Relaxed structures from a DFT study of S on C's site at the Si core of the Frank partial of vacancy type in SiC (P63mc)

They can include metastable forms and reference structures, such as a clean host or a free molecule. Learned potentials proposed many of the starting structures, and made any amorphous part.

The defect in the dipole's cell (C359SSi360, charge -2), relaxed in r2SCAN:
720
Lattice="15.9459 -19.0004 0.0069 16.0182 19.0004 0.1043 0 0 12.3107" pbc="T T T"
Si 19.473 -8.432 0.046
C 14.196 -6.484 0.046
C 21.252 -8.997 0.051
Si 24.792 -8.055 0.068
C 19.48 -6.546 0.063
Si 15.982 -5.926 0.06
Si 21.234 -5.862 0.068
C 16.029 -4.057 0.088
C 21.249 -4 0.08
C 10.709 -3.706 0.061
Si 17.794 -3.434 0.088
Si 12.548 -3.335 0.091
Si 22.985 -3.308 0.072
C 17.866 -1.564 0.111
Si 16.13 -0.933 0.129
Si 21.341 -0.897 0.102
C 16.107 0.93 0.147
C 21.212 0.921 0.141
Si 19.507 1.547 0.132
C 8.988 2.862 0.115
C 14.287 3.408 0.142
C 19.48 3.421 0.114
Si 10.73 3.742 0.143
Si 21.246 3.977 0.105
Si 16.029 4.053 0.126
C 10.687 5.601 0.109
Si 7.117 5.743 0.065
C 21.274 5.847 0.092
C 16.009 5.927 0.107
Si 12.457 6.369 0.109
Si 17.773 6.565 0.098
C 7.128 7.651 0.065
C 12.468 8.246 0.092
C 17.77 8.458 0.085
Si 10.659 8.673 0.085
Si 15.995 9.068 0.086
C 10.661 10.552 0.07
C 12.69 -1.51 0.165
Si 10.98 -0.87 0.22
Si 14.379 1.549 0.178
C 11.039 0.918 0.277
Si 9.219 1.021 0.388
Si 6.353 0.233 1.228
C 7.999 -3.318 1.407
Si 4.457 -2.302 1.426
C 4.501 -0.355 1.361
Si 0.82 0.339 1.442
C 16.804 -16.738 1.497
C 18.626 -14.192 1.526
C 13.238 -14.026 1.521
Si 15.038 -13.481 1.525
Si 20.409 -13.516 1.549
C 15.045 -11.561 1.548
C 9.731 -11.092 1.529
Si 13.287 -10.817 1.543
C 7.945 -8.385 1.508
Si 11.514 -8.143 1.542
C 6.165 -5.675 1.482
Si 7.969 -5.224 1.466
C 2.631 -2.904 1.459
C 6.353 2.286 1.481
Si 2.674 2.886 1.487
C 20.404 -11.585 1.576
Si 18.61 -10.992 1.564
C 18.599 -9.093 1.58
C 13.267 -8.924 1.557
C 23.922 -8.755 1.606
Si 16.83 -8.453 1.576
Si 22.117 -8.306 1.596
C 16.843 -6.564 1.596
C 22.115 -6.44 1.606
C 11.52 -6.261 1.556
Si 18.61 -5.933 1.604
Si 13.339 -5.829 1.586
Si 23.86 -5.711 1.608
C 18.643 -4.063 1.624
C 13.397 -3.98 1.626
C 23.837 -3.893 1.61
Si 15.182 -3.415 1.632
Si 20.394 -3.399 1.623
Si 9.816 -3.011 1.603
Si 25.48 -2.969 1.613
C 29.126 -2.99 1.617
C 20.482 -1.545 1.64
Si 24.206 -1.073 1.607
C 30.937 -0.319 1.614
C 25.22 0.492 1.594
C 27.361 2.558 1.626
Si 29.191 3.045 1.613
Si 8.036 3.305 1.628
C 22.085 3.358 1.642
Si 23.872 3.791 1.617
C 8.03 5.216 1.616
C 23.932 5.649 1.618
C 18.639 5.929 1.639
Si 25.75 6.007 1.625
Si 9.775 6.092 1.641
Si 15.126 6.53 1.644
Si 20.418 6.499 1.631
C 9.796 7.975 1.627
Si 7.981 8.369 1.607
C 15.124 8.416 1.629
C 20.417 8.387 1.62
Si 23.992 8.722 1.619
Si 13.331 8.931 1.629
Si 18.658 9.071 1.621
C 13.321 10.829 1.615
C 18.643 10.972 1.609
Si 11.51 11.281 1.613
Si 22.202 11.414 1.606
Si 16.86 11.627 1.609
C 11.494 13.19 1.606
C 16.843 13.549 1.596
Si 13.227 14.035 1.609
Si 18.64 14.174 1.587
Si 14.984 16.745 1.59
C 15.273 -1.553 1.669
Si 13.548 -0.915 1.701
Si 18.726 -0.932 1.651
C 13.559 0.926 1.73
C 18.662 0.928 1.671
Si 22.164 1.49 1.676
Si 16.941 1.56 1.683
C 11.675 3.32 1.693
C 16.887 3.438 1.666
Si 13.407 3.986 1.679
Si 18.639 4.05 1.654
C 13.37 5.837 1.651
C 9.951 -1.18 1.789
Si 27.045 0.669 1.809
Si 11.822 1.505 1.79
C 8.765 -0.072 2.037
C 7.287 -0.563 2.606
Si 7.18 -2.51 2.902
Si 3.579 0.307 2.933
C 14.051 -16.685 3.034
Si 15.889 -16.09 3.035
Si 8.846 -7.848 3.046
C 8.833 -5.948 3.022
Si 5.313 -4.947 3.014
C 5.347 -3.003 2.976
C 1.736 -0.322 2.978
C 3.597 2.238 3.011
Si 5.407 2.903 3.03
C 15.918 -14.165 3.06
Si 17.716 -13.556 3.069
Si 12.386 -13.288 3.065
C 17.72 -11.633 3.096
C 12.387 -11.373 3.079
Si 15.944 -10.965 3.092
Si 21.265 -10.885 3.123
Si 10.637 -10.564 3.07
C 15.937 -9.069 3.109
C 21.252 -8.997 3.13
C 10.601 -8.671 3.076
Si 14.179 -8.362 3.102
Si 19.473 -8.432 3.124
Si 24.797 -8.044 3.146
C 14.196 -6.484 3.123
C 19.48 -6.546 3.141
C 24.798 -6.174 3.145
Si 15.982 -5.926 3.137
Si 21.234 -5.862 3.146
Si 10.66 -5.57 3.094
Si 26.517 -5.27 3.148
C 10.709 -3.706 3.138
C 26.488 -3.34 3.144
Si 28.155 -2.337 3.141
C 23.148 -1.423 3.149
C 28.073 -0.251 3.144
Si 29.969 0.356 3.131
C 5.386 4.872 3.082
Si 7.117 5.744 3.143
C 7.127 7.651 3.143
C 21.304 10.845 3.147
Si 19.54 11.584 3.145
C 14.154 13.473 3.149
C 19.53 13.504 3.128
Si 15.935 14.184 3.135
C 15.909 16.111 3.122
Si 17.734 16.751 3.102
C 16.029 -4.057 3.166
C 21.249 -4.001 3.158
Si 17.794 -3.434 3.167
Si 12.548 -3.335 3.169
Si 22.986 -3.309 3.152
C 17.867 -1.564 3.19
C 12.689 -1.51 3.243
Si 16.13 -0.933 3.207
Si 21.346 -0.897 3.178
C 16.109 0.93 3.228
C 21.228 0.92 3.215
Si 24.397 1.281 3.152
Si 19.517 1.544 3.208
C 8.986 2.863 3.193
C 24.703 3.114 3.151
C 14.288 3.408 3.221
C 19.483 3.42 3.192
Si 26.529 3.353 3.172
Si 10.73 3.742 3.221
Si 21.25 3.973 3.183
Si 16.029 4.053 3.204
C 26.605 5.27 3.166
C 10.687 5.601 3.187
C 21.275 5.845 3.171
C 16.008 5.927 3.185
Si 23.074 6.325 3.159
Si 12.457 6.369 3.187
Si 17.772 6.565 3.177
C 12.467 8.247 3.171
C 23.076 8.205 3.158
C 17.769 8.459 3.163
Si 10.658 8.674 3.165
Si 21.321 8.951 3.157
Si 15.994 9.071 3.164
C 10.661 10.554 3.151
C 15.977 10.973 3.151
Si 14.178 11.538 3.155
Si 10.98 -0.87 3.297
Si 14.38 1.548 3.257
C 11.038 0.918 3.355
Si 9.219 1.021 3.466
Si 6.351 0.231 4.302
C 4.499 -0.358 4.438
Si 7.969 -5.224 4.543
C 7.999 -3.318 4.485
C 2.63 -2.904 4.536
Si 4.456 -2.304 4.508
Si 0.794 0.327 4.53
C 16.789 -16.751 4.567
C 18.621 -14.198 4.605
C 13.238 -14.028 4.598
Si 15.034 -13.483 4.603
Si 20.407 -13.518 4.629
C 15.045 -11.563 4.626
C 9.731 -11.087 4.607
Si 18.608 -10.995 4.641
Si 13.288 -10.816 4.621
C 13.267 -8.923 4.635
C 7.945 -8.384 4.585
Si 11.514 -8.143 4.62
C 11.52 -6.261 4.634
C 6.165 -5.675 4.559
C 6.352 2.286 4.56
Si 2.666 2.878 4.554
C 20.402 -11.587 4.653
C 18.598 -9.094 4.657
C 23.924 -8.75 4.682
Si 16.83 -8.453 4.653
Si 22.118 -8.305 4.673
C 16.843 -6.565 4.674
C 22.117 -6.438 4.683
Si 18.61 -5.933 4.682
Si 13.339 -5.829 4.664
Si 23.864 -5.707 4.685
C 18.644 -4.063 4.701
C 13.397 -3.981 4.703
C 23.842 -3.891 4.687
Si 15.182 -3.415 4.709
Si 20.396 -3.398 4.701
Si 9.817 -3.011 4.681
Si 25.485 -2.959 4.686
C 29.11 -2.936 4.675
C 15.273 -1.553 4.747
C 20.485 -1.544 4.717
Si 24.221 -1.069 4.682
Si 18.73 -0.932 4.729
C 30.902 -0.304 4.659
C 25.292 0.469 4.653
Si 27.184 0.543 4.694
C 18.671 0.928 4.749
Si 22.199 1.485 4.75
C 27.374 2.537 4.688
Si 29.19 3.035 4.686
Si 8.035 3.305 4.708
C 16.888 3.438 4.744
C 22.094 3.354 4.72
Si 23.878 3.799 4.695
Si 18.641 4.049 4.731
C 8.029 5.216 4.694
C 23.933 5.655 4.696
C 13.37 5.838 4.729
C 18.639 5.929 4.717
Si 25.752 6.014 4.704
Si 9.775 6.093 4.719
Si 15.126 6.532 4.722
Si 20.418 6.499 4.709
C 9.796 7.976 4.705
Si 7.981 8.372 4.684
C 15.122 8.418 4.706
C 20.417 8.387 4.698
Si 23.992 8.724 4.697
Si 13.328 8.935 4.707
Si 18.657 9.072 4.699
C 13.318 10.833 4.693
C 18.642 10.973 4.686
Si 11.509 11.296 4.687
Si 22.202 11.414 4.684
Si 16.86 11.629 4.688
C 11.494 13.211 4.68
C 16.843 13.551 4.676
Si 13.216 14.084 4.679
Si 18.639 14.174 4.663
Si 14.972 16.76 4.655
Si 13.548 -0.915 4.779
C 13.559 0.926 4.808
Si 16.947 1.56 4.761
C 11.676 3.319 4.771
Si 13.407 3.986 4.756
C 9.951 -1.18 4.866
Si 11.823 1.505 4.868
C 8.764 -0.072 5.114
C 7.286 -0.562 5.683
Si 7.181 -2.511 5.979
Si 3.569 0.301 6.008
C 14.048 -16.686 6.114
Si 15.878 -16.102 6.112
C 15.918 -14.169 6.138
Si 17.716 -13.555 6.147
Si 12.385 -13.29 6.14
Si 10.638 -10.562 6.148
Si 8.847 -7.848 6.124
C 8.833 -5.948 6.1
Si 5.314 -4.947 6.091
C 5.348 -3.005 6.053
C 1.724 -0.325 6.053
C 3.589 2.237 6.087
Si 5.405 2.907 6.107
C 17.719 -11.634 6.174
C 12.387 -11.373 6.157
Si 15.944 -10.965 6.169
Si 21.264 -10.885 6.2
C 15.937 -9.069 6.186
C 21.252 -8.997 6.207
C 10.602 -8.67 6.154
Si 14.179 -8.361 6.18
Si 19.473 -8.432 6.201
Si 24.797 -8.041 6.223
C 14.196 -6.484 6.201
C 19.48 -6.546 6.218
C 24.799 -6.171 6.223
Si 15.982 -5.926 6.215
Si 21.235 -5.862 6.223
Si 10.661 -5.57 6.172
Si 26.518 -5.26 6.224
C 16.029 -4.058 6.243
C 21.251 -4 6.236
C 10.709 -3.706 6.216
Si 17.794 -3.434 6.244
Si 12.548 -3.335 6.246
Si 22.989 -3.308 6.227
C 26.49 -3.334 6.223
Si 28.157 -2.33 6.216
C 23.15 -1.423 6.225
C 28.086 -0.267 6.205
Si 29.975 0.36 6.202
Si 24.45 1.271 6.17
C 24.712 3.111 6.222
Si 26.543 3.338 6.225
C 5.384 4.871 6.159
C 26.607 5.266 6.238
Si 7.116 5.743 6.22
C 21.275 5.844 6.247
Si 23.073 6.328 6.235
C 7.127 7.652 6.22
C 12.466 8.248 6.248
C 23.075 8.207 6.235
C 17.768 8.46 6.24
Si 10.658 8.678 6.241
Si 21.321 8.952 6.234
Si 15.992 9.073 6.242
C 10.662 10.559 6.225
C 21.304 10.845 6.224
C 15.974 10.976 6.228
Si 14.175 11.548 6.227
Si 19.54 11.585 6.222
C 14.148 13.49 6.217
C 19.53 13.505 6.205
Si 15.929 14.189 6.211
C 15.903 16.117 6.198
Si 17.732 16.753 6.178
C 17.868 -1.564 6.267
C 12.689 -1.51 6.321
Si 16.131 -0.934 6.284
Si 21.351 -0.899 6.256
C 16.111 0.93 6.304
C 21.248 0.92 6.292
Si 14.381 1.548 6.334
Si 19.529 1.543 6.285
C 8.989 2.862 6.27
C 14.288 3.408 6.298
C 19.486 3.419 6.269
Si 10.731 3.742 6.299
Si 21.252 3.97 6.258
Si 16.03 4.053 6.281
C 10.687 5.601 6.264
C 16.008 5.928 6.262
Si 12.456 6.37 6.264
Si 17.772 6.566 6.254
Si 10.979 -0.87 6.375
C 11.038 0.917 6.432
Si 9.219 1.021 6.543
Si 6.353 0.231 7.38
C 4.5 -0.357 7.51
C 16.789 -16.751 7.643
C 6.165 -5.675 7.637
Si 7.969 -5.224 7.621
C 7.999 -3.318 7.563
C 2.63 -2.904 7.612
Si 4.457 -2.304 7.581
Si 0.795 0.327 7.604
C 6.353 2.286 7.635
Si 2.666 2.878 7.639
C 18.621 -14.198 7.682
C 13.238 -14.028 7.674
Si 15.034 -13.483 7.682
Si 20.407 -13.519 7.705
C 15.045 -11.563 7.703
C 20.402 -11.587 7.731
C 9.731 -11.087 7.683
Si 18.608 -10.995 7.719
Si 13.288 -10.816 7.699
C 18.598 -9.094 7.735
C 13.267 -8.923 7.713
Si 16.83 -8.453 7.731
C 7.945 -8.384 7.663
Si 22.118 -8.305 7.75
Si 11.514 -8.143 7.698
C 11.52 -6.261 7.712
Si 13.339 -5.829 7.742
C 30.902 -0.305 7.737
C 25.289 0.468 7.711
Si 27.184 0.543 7.713
C 16.843 13.551 7.749
Si 18.64 14.174 7.741
Si 14.972 16.76 7.743
C 23.924 -8.75 7.759
C 16.844 -6.565 7.751
C 22.117 -6.438 7.76
Si 18.61 -5.933 7.759
Si 23.864 -5.707 7.761
C 18.644 -4.063 7.779
C 13.397 -3.981 7.781
C 23.842 -3.892 7.765
Si 15.182 -3.415 7.787
Si 20.396 -3.398 7.777
Si 9.817 -3.011 7.758
Si 25.487 -2.96 7.763
C 29.11 -2.937 7.756
C 15.273 -1.553 7.824
C 20.486 -1.544 7.795
Si 24.222 -1.072 7.753
Si 18.73 -0.932 7.805
C 18.674 0.928 7.824
Si 22.19 1.489 7.849
Si 16.948 1.56 7.836
C 27.373 2.537 7.756
Si 29.19 3.035 7.759
Si 8.036 3.305 7.783
C 11.676 3.319 7.848
C 16.889 3.438 7.82
C 22.093 3.356 7.798
Si 23.877 3.8 7.761
Si 13.407 3.986 7.834
Si 18.641 4.049 7.807
C 8.029 5.216 7.771
C 23.933 5.654 7.77
C 13.37 5.838 7.806
C 18.639 5.929 7.793
Si 25.752 6.014 7.775
Si 9.775 6.093 7.795
Si 15.125 6.532 7.799
Si 20.418 6.499 7.785
C 9.796 7.976 7.781
Si 7.981 8.372 7.761
C 15.122 8.418 7.783
C 20.417 8.387 7.775
Si 23.992 8.724 7.774
Si 13.328 8.935 7.782
Si 18.657 9.072 7.776
C 13.317 10.833 7.766
C 18.642 10.973 7.763
Si 11.509 11.296 7.763
Si 22.202 11.414 7.761
Si 16.86 11.629 7.763
C 11.494 13.211 7.756
Si 13.216 14.084 7.752
C 9.95 -1.18 7.944
Si 13.548 -0.915 7.856
C 13.559 0.926 7.884
Si 11.822 1.505 7.945
C 8.764 -0.072 8.192
C 7.286 -0.562 8.761
C 5.347 -3.003 9.131
Si 7.18 -2.51 9.057
C 1.737 -0.323 9.127
Si 3.579 0.306 9.082
C 14.051 -16.685 9.194
Si 15.89 -16.091 9.188
C 15.918 -14.165 9.216
Si 17.716 -13.556 9.226
Si 12.386 -13.288 9.215
C 12.386 -11.373 9.234
Si 15.944 -10.965 9.247
Si 10.637 -10.565 9.225
C 10.601 -8.671 9.232
Si 8.846 -7.848 9.202
C 8.833 -5.948 9.178
Si 5.313 -4.947 9.169
Si 24.411 1.282 9.194
C 3.597 2.237 9.162
Si 5.407 2.902 9.184
C 5.386 4.872 9.237
C 17.72 -11.633 9.252
Si 21.265 -10.885 9.277
C 15.937 -9.069 9.264
C 21.252 -8.997 9.283
Si 14.179 -8.362 9.258
Si 19.473 -8.432 9.278
Si 24.797 -8.044 9.3
C 14.196 -6.484 9.279
C 19.48 -6.546 9.295
C 24.798 -6.174 9.301
Si 15.982 -5.926 9.293
Si 21.234 -5.862 9.3
Si 10.66 -5.57 9.25
Si 26.517 -5.271 9.301
C 16.029 -4.057 9.321
C 21.249 -4.001 9.313
C 10.709 -3.706 9.294
Si 17.794 -3.434 9.321
Si 12.548 -3.335 9.324
Si 22.986 -3.31 9.302
C 26.489 -3.341 9.304
Si 28.156 -2.337 9.29
C 17.867 -1.564 9.343
C 23.149 -1.424 9.302
Si 21.348 -0.899 9.336
C 28.071 -0.25 9.267
Si 29.969 0.357 9.275
C 8.986 2.863 9.348
C 24.701 3.114 9.294
C 19.484 3.42 9.347
Si 26.53 3.354 9.28
Si 21.249 3.974 9.336
C 26.605 5.27 9.311
C 10.687 5.601 9.341
Si 7.117 5.744 9.297
C 21.275 5.846 9.324
C 16.008 5.927 9.339
Si 23.074 6.325 9.312
Si 12.457 6.369 9.341
Si 17.772 6.565 9.331
C 7.127 7.651 9.296
C 12.467 8.247 9.325
C 23.076 8.205 9.313
C 17.769 8.459 9.317
Si 10.658 8.674 9.317
Si 21.321 8.951 9.312
Si 15.994 9.071 9.319
C 10.661 10.553 9.3
C 21.304 10.845 9.302
C 15.977 10.973 9.305
Si 14.178 11.538 9.299
Si 19.54 11.584 9.299
C 14.154 13.473 9.285
C 19.53 13.504 9.282
Si 15.935 14.183 9.287
C 15.909 16.111 9.274
Si 17.734 16.75 9.256
C 12.689 -1.51 9.398
Si 16.13 -0.933 9.361
C 16.109 0.93 9.379
C 21.235 0.921 9.375
Si 14.38 1.548 9.41
Si 19.52 1.545 9.365
C 14.288 3.408 9.375
Si 10.73 3.742 9.376
Si 16.029 4.053 9.358
Si 10.979 -0.87 9.452
C 11.038 0.918 9.51
Si 9.219 1.021 9.621
Si 6.352 0.232 10.454
C 7.999 -3.318 10.64
C 4.499 -0.358 10.589
Si 27.045 0.671 10.6
C 16.805 -16.74 10.713
C 7.945 -8.385 10.741
C 6.165 -5.675 10.715
Si 7.969 -5.223 10.699
C 2.631 -2.906 10.688
Si 4.456 -2.303 10.662
Si 0.822 0.337 10.69
C 6.353 2.286 10.714
Si 2.675 2.885 10.706
C 18.626 -14.193 10.76
C 13.238 -14.027 10.751
Si 15.037 -13.481 10.759
Si 20.409 -13.516 10.785
C 15.044 -11.562 10.781
C 20.404 -11.585 10.808
C 9.731 -11.092 10.761
Si 18.61 -10.992 10.796
Si 13.287 -10.817 10.777
C 18.599 -9.093 10.812
C 13.267 -8.924 10.79
C 23.922 -8.755 10.835
Si 16.83 -8.453 10.808
Si 22.117 -8.306 10.827
Si 11.514 -8.143 10.776
C 16.843 -6.564 10.829
C 22.115 -6.44 10.838
C 11.519 -6.261 10.789
Si 18.61 -5.933 10.836
Si 13.339 -5.829 10.819
Si 23.86 -5.711 10.838
C 23.837 -3.893 10.843
Si 9.816 -3.011 10.836
Si 25.481 -2.97 10.837
C 29.125 -2.988 10.815
Si 24.207 -1.076 10.832
C 30.94 -0.317 10.782
C 25.215 0.492 10.774
C 27.36 2.557 10.819
Si 29.191 3.045 10.832
Si 23.872 3.792 10.842
C 8.03 5.216 10.848
C 23.931 5.648 10.848
Si 7.981 8.369 10.838
C 13.321 10.828 10.844
C 18.643 10.972 10.841
Si 11.51 11.281 10.837
Si 22.202 11.414 10.839
Si 16.86 11.627 10.842
C 11.494 13.19 10.831
C 16.842 13.549 10.829
Si 13.226 14.035 10.823
Si 18.639 14.173 10.816
Si 14.984 16.746 10.808
C 18.643 -4.063 10.856
C 13.397 -3.981 10.858
Si 15.182 -3.415 10.864
Si 20.395 -3.399 10.855
C 15.273 -1.553 10.901
C 20.482 -1.544 10.872
Si 13.548 -0.915 10.934
Si 18.726 -0.932 10.883
C 18.664 0.928 10.901
Si 22.159 1.493 10.937
Si 16.942 1.56 10.913
Si 8.035 3.305 10.863
C 11.675 3.32 10.926
C 16.887 3.438 10.898
C 22.085 3.359 10.877
Si 13.407 3.986 10.911
Si 18.639 4.05 10.885
C 13.37 5.837 10.884
C 18.639 5.929 10.871
Si 25.75 6.008 10.855
Si 9.775 6.092 10.873
Si 15.126 6.53 10.876
Si 20.418 6.5 10.863
C 9.796 7.976 10.859
C 15.124 8.416 10.861
C 20.417 8.387 10.852
Si 23.992 8.722 10.852
Si 13.331 8.931 10.86
Si 18.657 9.071 10.854
C 9.95 -1.18 11.021
C 13.559 0.926 10.961
Si 11.822 1.505 11.022
C 8.764 -0.071 11.269
C 7.284 -0.561 11.838
Si 7.18 -2.51 12.134
Si 5.313 -4.947 12.247
C 5.348 -3.004 12.208
C 1.746 -0.329 12.208
Si 3.579 0.299 12.163
C 3.593 2.24 12.242
C 14.071 -16.637 12.269
Si 15.911 -16.088 12.266
C 15.929 -14.156 12.293
Si 17.725 -13.545 12.303
Si 12.383 -13.295 12.295
C 17.722 -11.627 12.329
C 12.385 -11.377 12.312
Si 15.945 -10.964 12.325
Si 10.637 -10.566 12.303
C 15.937 -9.068 12.341
C 10.601 -8.673 12.309
Si 14.179 -8.361 12.335
Si 8.846 -7.849 12.279
C 8.832 -5.948 12.256
Si 10.66 -5.57 12.327
Si 24.395 1.281 12.332
Si 5.407 2.909 12.263
C 5.387 4.873 12.315
Si 17.744 16.754 12.333
Si 21.265 -10.885 12.355
C 24.787 -6.19 12.379
Si 26.502 -5.323 12.38
C 26.457 -3.414 12.38
Si 28.171 -2.693 12.373
C 23.145 -1.417 12.381
S 28.049 -0.304 12.36
Si 30.369 0.496 12.356
C 24.697 3.109 12.378
Si 26.525 3.336 12.382
C 26.604 5.258 12.393
Si 23.074 6.323 12.391
C 23.076 8.204 12.39
Si 21.321 8.951 12.39
C 21.304 10.845 12.38
C 15.978 10.969 12.384
Si 14.18 11.532 12.382
Si 19.539 11.584 12.377
C 14.156 13.468 12.372
C 19.529 13.505 12.36
Si 15.933 14.18 12.366
C 15.908 16.113 12.353
